Computed values

Formula	Case	Method	Remark	Nearest-neighbor Sn-O distance (charge state +2) [angstrom]	Displacement of Sn from the lattice site in charge state +2 [angstrom]
tetragonal PTO	Sn-on-Ti substitution	hybrid DFT (HSE06)	this charge state isn't settled	1.99	0.18